First-principles data

CHC adlayer on Si-terminated TaSi2(10-12), 1.53 nm² cell; RPBE//rev-vdW-DF2 (remark: not checked against measurements); average formation energy per adsorbate at a coverage of 0.7 nm⁻², relative to gas-phase CH4 and H2: 2.82 eV; average formation energy per adsorbate at a coverage of 2.6 nm⁻², relative to gas-phase CH4 and H2: 2.97 eV; average formation energy per adsorbate at a coverage of 3.9 nm⁻², relative to gas-phase CH4 and H2: 2.98 eV; average formation energy per adsorbate at a coverage of 4.6 nm⁻², relative to gas-phase CH4 and H2: 3.18 eV
P overlayer of adatoms on Al-terminated RuAl(100), 1.07 nm² cell; rev-vdW-DF2 (remark: not checked against measurements); average formation energy per adsorbate at a coverage of 0.9 nm⁻², relative to gas-phase PH3 and H2: -1.32 eV; average formation energy per adsorbate at a coverage of 3.7 nm⁻², relative to gas-phase PH3 and H2: -1.13 eV; average formation energy per adsorbate at a coverage of 5.6 nm⁻², relative to gas-phase PH3 and H2: -0.86 eV; average formation energy per adsorbate at a coverage of 9.3 nm⁻², relative to gas-phase PH3 and H2: -0.62 eV; average formation energy per adsorbate at a coverage of 11.2 nm⁻², relative to gas-phase PH3 and H2: -0.55 eV; average formation energy per adsorbate at a coverage of 13.0 nm⁻², relative to gas-phase PH3 and H2: -0.52 eV
atomic O adsorbed on Ni-terminated δ-Ni2Si(100) (axes b < a < c), 1.05 nm² cell; r2SCAN+rVV10//rev-vdW-DF2 (remark: not checked against measurements; the surface itself rearranges; at best metastable in rev-vdW-DF2; may be far too high, as forms that rebuild the surface were set aside); integral formation energy per adsorbate at 11.5 nm⁻², referred to gaseous O2: -2.63 eV
an adlayer of MoCp on Mo(111), 1.2 nm² cell; rev-vdW-DF2 (remark: not checked against measurements); average formation energy per adsorbate at a coverage of 0.8 nm⁻², relative to bulk Mo and gas-phase CH4 and H2: 3.32 eV; average formation energy per adsorbate at a coverage of 1.7 nm⁻², relative to bulk Mo and gas-phase CH4 and H2: 3.40 eV; average formation energy per adsorbate at a coverage of 2.5 nm⁻², relative to bulk Mo and gas-phase CH4 and H2: 3.54 eV; average formation energy per adsorbate at a coverage of 3.3 nm⁻², relative to bulk Mo and gas-phase CH4 and H2: 3.57 eV
CH3O/IrAl(110), Al/Ir-terminated surface, 1.02 nm² cell; RPBE//rev-vdW-DF2 (remark: not checked against measurements); integral formation energy per adsorbate at 1.0 nm⁻² coverage, vs. CH4(g), H2O(g) and H2(g): 1.14 eV; integral formation energy per adsorbate at 2.9 nm⁻² coverage, vs. CH4(g), H2O(g) and H2(g): 1.14 eV; integral formation energy per adsorbate at 3.9 nm⁻² coverage, vs. CH4(g), H2O(g) and H2(g): 1.21 eV; integral formation energy per adsorbate at 5.9 nm⁻² coverage, vs. CH4(g), H2O(g) and H2(g): 1.27 eV
P adatoms on the Si-terminated (011) surface of MnP-type RhSi (axes b < a < c), 1.58 nm² cell; rev-vdW-DF2 (remark: not checked against measurements); average formation energy per adsorbate at a coverage of 0.6 nm⁻², relative to gas-phase PH3 and H2: -0.87 eV; average formation energy per adsorbate at a coverage of 2.5 nm⁻², relative to gas-phase PH3 and H2: -0.90 eV; average formation energy per adsorbate at a coverage of 7.6 nm⁻², relative to gas-phase PH3 and H2: -0.73 eV; average formation energy per adsorbate at a coverage of 10.1 nm⁻², relative to gas-phase PH3 and H2: -0.73 eV; average formation energy per adsorbate at a coverage of 12.6 nm⁻², relative to gas-phase PH3 and H2: -0.66 eV; average formation energy per adsorbate at a coverage of 13.9 nm⁻², relative to gas-phase PH3 and H2: -0.62 eV
atomic N adlayer on Si-terminated C54-TiSi2(111), 1.36 nm² cell; rev-vdW-DF2 (remark: not checked against measurements); integral formation energy per adsorbate at 0.7 nm⁻², referred to gaseous N2: -1.24 eV; integral formation energy per adsorbate at 2.2 nm⁻², referred to gaseous N2: -1.34 eV; integral formation energy per adsorbate at 4.4 nm⁻², referred to gaseous N2: -1.36 eV
an adlayer of CHC on Sc/Si-terminated ScSi(010) (axes c < a < b), 1.16 nm² cell; optB88-vdW//rev-vdW-DF2 (remark: not checked against measurements; the surface itself rearranges; at best metastable in rev-vdW-DF2); average formation energy per adsorbate at a coverage of 9.5 nm⁻², relative to gas-phase CH4 and H2: 3.50 eV
N adlayer on the mixed Al/Ni-terminated NiAl(110) surface, 0.94 nm² cell; optB88-vdW//rev-vdW-DF2 (remark: not checked against measurements); integral formation energy per adsorbate at 1.1 nm⁻², referred to gaseous N2: -0.45 eV
CH3O adlayer on Al-terminated Al3Ti(110), 1.4 nm² cell; optB88-vdW//rev-vdW-DF2 (remark: not checked against measurements; the surface itself rearranges; at best metastable in rev-vdW-DF2); integral formation energy per adsorbate at 10.7 nm⁻² coverage, vs. CH4(g), H2O(g) and H2(g): -0.27 eV
N adlayer on the Ir(211) surface, 1.09 nm² cell; rev-vdW-DF2; integral formation energy per adsorbate at 0.9 nm⁻², referred to gaseous N2: -0.64 eV; integral formation energy per adsorbate at 3.7 nm⁻², referred to gaseous N2: -0.40 eV; integral formation energy per adsorbate at 5.5 nm⁻², referred to gaseous N2: -0.21 eV; integral formation energy per adsorbate at 7.3 nm⁻², referred to gaseous N2: -0.04 eV; integral formation energy per adsorbate at 9.1 nm⁻², referred to gaseous N2: 0.08 eV
Nb overlayer of adatoms on Si-terminated NbSi2(10-12), 1.53 nm² cell; RPBE//rev-vdW-DF2 (remark: not checked against measurements; the surface itself rearranges; lies above a mixture of thinner and denser layers in rev-vdW-DF2; may be far too high, as forms that rebuild the surface were set aside); mean formation energy per adsorbate at 3.9 per nm², against Nb(s): 0.13 eV; mean formation energy per adsorbate at 9.1 per nm², against Nb(s): 0.24 eV; mean formation energy per adsorbate at 10.4 per nm², against Nb(s): 0.27 eV; mean formation energy per adsorbate at 14.3 per nm², against Nb(s): 0.26 eV
SiCl* adlayer on hexagonal MoSi2(10-11) (Si termination), 1.07 nm² cell; optB88-vdW//rev-vdW-DF2 (remark: not checked against measurements); integral formation energy per adsorbate at 8.4 nm⁻² coverage, vs. SiH4(g), HCl(g) and H2(g): -1.21 eV; integral formation energy per adsorbate at 9.4 nm⁻² coverage, vs. SiH4(g), HCl(g) and H2(g): -1.06 eV; integral formation energy per adsorbate at 10.3 nm⁻² coverage, vs. SiH4(g), HCl(g) and H2(g): -0.94 eV
adlayer of iPr-amd on Ni/Si-terminated NiSi(111), 1.54 nm² cell, iPr-amd: N,N'-diisopropylacetamidinate; rev-vdW-DF2 (remark: not checked against measurements); integral formation energy per adsorbate at 0.6 nm⁻² coverage, vs. CH4(g), NH3(g) and H2(g): 4.61 eV; integral formation energy per adsorbate at 1.3 nm⁻² coverage, vs. CH4(g), NH3(g) and H2(g): 4.75 eV; integral formation energy per adsorbate at 1.9 nm⁻² coverage, vs. CH4(g), NH3(g) and H2(g): 5.17 eV; integral formation energy per adsorbate at 2.6 nm⁻² coverage, vs. CH4(g), NH3(g) and H2(g): 5.88 eV
CH overlayer on Pt(111), 1.29 nm² cell; r2SCAN+rVV10//rev-vdW-DF2 (remark: the surface itself rearranges); average formation energy per adsorbate at a coverage of 9.3 nm⁻², relative to gas-phase CH4 and H2: 1.20 eV; average formation energy per adsorbate at a coverage of 11.7 nm⁻², relative to gas-phase CH4 and H2: 1.37 eV; average formation energy per adsorbate at a coverage of 12.4 nm⁻², relative to gas-phase CH4 and H2: 1.41 eV
Si-terminated ZrSi2(021) surface with an adsorbed SiF layer (lattice constants c < a < b), 0.92 nm² cell; r2SCAN+rVV10//rev-vdW-DF2 (remark: not checked against measurements); integral formation energy per adsorbate at 1.1 nm⁻² coverage, vs. HF(g), SiH4(g) and H2(g): -2.04 eV; integral formation energy per adsorbate at 4.4 nm⁻² coverage, vs. HF(g), SiH4(g) and H2(g): -1.60 eV; integral formation energy per adsorbate at 6.6 nm⁻² coverage, vs. HF(g), SiH4(g) and H2(g): -1.44 eV; integral formation energy per adsorbate at 8.7 nm⁻² coverage, vs. HF(g), SiH4(g) and H2(g): -1.40 eV; integral formation energy per adsorbate at 10.9 nm⁻² coverage, vs. HF(g), SiH4(g) and H2(g): -1.33 eV; integral formation energy per adsorbate at 14.2 nm⁻² coverage, vs. HF(g), SiH4(g) and H2(g): -1.02 eV
adlayer of TiCp on Al-terminated γ-TiAl(110), 1.83 nm² cell; rev-vdW-DF2 (remark: not checked against measurements; the program warned about an electronic state); average formation energy per adsorbate at a coverage of 4.4 nm⁻², relative to bulk Ti and gas-phase CH4 and H2: 4.33 eV
an adlayer of CHC on Si-terminated IrSi(011) (axes b < a < c), 1.57 nm² cell; rev-vdW-DF2 (remark: not checked against measurements; lies above a mixture of thinner and denser layers in rev-vdW-DF2); average formation energy per adsorbate at a coverage of 8.9 nm⁻², relative to gas-phase CH4 and H2: 3.78 eV
Cl adlayer on the Cu(111) surface, 0.9 nm² cell; r2SCAN+rVV10//rev-vdW-DF2; integral formation energy per adsorbate at 8.9 nm⁻², referred to gaseous Cl2: -2.12 eV; integral formation energy per adsorbate at 10.0 nm⁻², referred to gaseous Cl2: -1.94 eV; integral formation energy per adsorbate at 12.2 nm⁻², referred to gaseous Cl2: -1.25 eV
adsorbed layer of oxygen atoms on the mixed Mo–N termination of beta-Mo2N(001), 1.08 nm² cell; r2SCAN+rVV10//rev-vdW-DF2 (remark: not checked against measurements); integral formation energy per adsorbate at 14.8 nm⁻², referred to gaseous O2: -2.89 eV; integral formation energy per adsorbate at 16.7 nm⁻², referred to gaseous O2: -2.82 eV
N(CH3)2/CoAl(110), Al/Co-terminated surface, 0.91 nm² cell; RPBE//rev-vdW-DF2 (remark: not checked against measurements; the surface itself rearranges; at best metastable in rev-vdW-DF2; a forced packing, past saturation; lies above a mixture of thinner and denser layers in rev-vdW-DF2); integral formation energy per adsorbate at 7.7 nm⁻² coverage, vs. CH4(g), NH3(g) and H2(g): 4.83 eV
CN/HfN(100), Hf/N-terminated surface, 1.03 nm² cell; r2SCAN+rVV10//rev-vdW-DF2 (remark: not checked against measurements); integral formation energy per adsorbate at 1.0 nm⁻² coverage, vs. CH4(g), NH3(g) and H2(g): 1.41 eV; integral formation energy per adsorbate at 2.9 nm⁻² coverage, vs. CH4(g), NH3(g) and H2(g): 1.49 eV; integral formation energy per adsorbate at 3.9 nm⁻² coverage, vs. CH4(g), NH3(g) and H2(g): 1.53 eV; integral formation energy per adsorbate at 4.9 nm⁻² coverage, vs. CH4(g), NH3(g) and H2(g): 1.59 eV; integral formation energy per adsorbate at 5.8 nm⁻² coverage, vs. CH4(g), NH3(g) and H2(g): 1.67 eV; integral formation energy per adsorbate at 6.8 nm⁻² coverage, vs. CH4(g), NH3(g) and H2(g): 1.81 eV
Cl adlayer on the mixed Si/Ti-terminated Ti5Si3(0001) surface, 1.44 nm² cell; rev-vdW-DF2 (remark: not checked against measurements; the program warned about an electronic state); integral formation energy per adsorbate at 0.7 nm⁻², referred to gaseous Cl2: -3.69 eV; integral formation energy per adsorbate at 2.8 nm⁻², referred to gaseous Cl2: -3.30 eV; integral formation energy per adsorbate at 11.1 nm⁻², referred to gaseous Cl2: -1.99 eV
NH2 overlayer on Ru(0001), 1.02 nm² cell; rev-vdW-DF2 (remark: the surface itself rearranges; at best metastable in rev-vdW-DF2; lies above a mixture of thinner and denser layers in rev-vdW-DF2); average formation energy per adsorbate at a coverage of 14.7 nm⁻², relative to gas-phase NH3 and H2: 0.20 eV
Cp overlayer on the mixed Al/Rh-terminated (110) face of RhAl, 1.77 nm² cell; optB88-vdW//rev-vdW-DF2 (remark: not checked against measurements); average formation energy per adsorbate at a coverage of 0.6 nm⁻², relative to gas-phase CH4 and H2: 4.99 eV; average formation energy per adsorbate at a coverage of 1.1 nm⁻², relative to gas-phase CH4 and H2: 4.99 eV; average formation energy per adsorbate at a coverage of 1.7 nm⁻², relative to gas-phase CH4 and H2: 5.01 eV; average formation energy per adsorbate at a coverage of 2.3 nm⁻², relative to gas-phase CH4 and H2: 5.02 eV; average formation energy per adsorbate at a coverage of 2.8 nm⁻², relative to gas-phase CH4 and H2: 5.15 eV; average formation energy per adsorbate at a coverage of 3.4 nm⁻², relative to gas-phase CH4 and H2: 5.23 eV
OH adlayer on Si-terminated Mo5Si3(110), 1.01 nm² cell; rev-vdW-DF2 (remark: not checked against measurements); average formation energy per adsorbate at a coverage of 13.9 nm⁻², relative to gas-phase H2O and H2: -0.81 eV
Al(CH3) adlayer on Al-terminated Al3Ta(110), 1.4 nm² cell; rev-vdW-DF2 (remark: not checked against measurements; lies above a mixture of thinner and denser layers in rev-vdW-DF2); average formation energy per adsorbate at a coverage of 2.9 nm⁻², relative to bulk Al and gas-phase CH4 and H2: 0.33 eV; average formation energy per adsorbate at a coverage of 4.3 nm⁻², relative to bulk Al and gas-phase CH4 and H2: 0.23 eV
F adlayer on CsCl-type RuSi (110) with a mixed Ru–Si termination, 0.97 nm² cell; r2SCAN+rVV10//rev-vdW-DF2 (remark: not checked against measurements; the surface itself rearranges; at best metastable in rev-vdW-DF2; lies above a mixture of thinner and denser layers in rev-vdW-DF2; may be far too high, as forms that rebuild the surface were set aside); integral formation energy per adsorbate at 15.4 nm⁻², referred to gaseous F2: -3.44 eV
adlayer of Me-amd on Al-terminated θ-CuAl2(001), 1.46 nm² cell, Me-amd: N,N'-dimethylacetamidinate; RPBE//rev-vdW-DF2 (remark: not checked against measurements; the surface itself rearranges); integral formation energy per adsorbate at 4.1 nm⁻² coverage, vs. CH4(g), NH3(g) and H2(g): 5.65 eV
adlayer of EtCp on Rh(211), 1.07 nm² cell; RPBE//rev-vdW-DF2 (remark: not checked against measurements; a forced packing, past saturation); average formation energy per adsorbate at a coverage of 4.7 nm⁻², relative to gas-phase CH4 and H2: 9.09 eV
an adlayer of NH2 on Si-terminated tetragonal WSi2(112), 1.24 nm² cell; optB88-vdW//rev-vdW-DF2 (remark: not checked against measurements); average formation energy per adsorbate at a coverage of 0.8 nm⁻², relative to gas-phase NH3 and H2: -1.11 eV